Computed values

| formula | space group | case | theory | remark | result |
|---|---|---|---|---|---|
| NaScSSe | P3m1 | - | DD-RSH-CAM | - | calculated smallest valence-to-conduction band gap at the same k-point 3.890 eV |
| TaAg2In | #216 | - | PET-OMAD-S (machine-learned potential) | - | formation energy 0.38 eV/atom |
| CsCl-type LiPd | #221 | (111) in-plane biaxial strain of +1% | PET-MAD-S 1.6 (machine-learned potential) | - | ΔE vs. the undeformed cell 1.139 meV atom⁻¹; ⟨σ∥⟩ (tension positive) 1.413 GPa |
| La2Rh3Ge | #166 | - | PET-OMat-S (machine-learned potential) | - | GH 30.80 GPa; E_VRH 84.74 GPa; elastic constant C11 170.9 GPa; elastic constant C12 59.21 GPa; elastic constant C13 94.34 GPa; elastic constant C33 200.4 GPa |
| MgYNi2Si2 | P-3m1 | - | MS-PBEl | - | average DOS within approximately ±0.2 eV of the Fermi level 0.474 states/eV per atom |
| ZrVSi2O7 | #5 | - | HSE06 | - | calculated energy band gap 2.82 eV |
| Cr2N | #194 | - | r2SCAN | without LO-TO splitting | top zone-centre optical mode 616 cm^-1 |
| ordered Ga0.75Al0.25P0.75Sb0.25 | #160 | - | PBEsol | - | atomic volume 22.1 A^3/atom |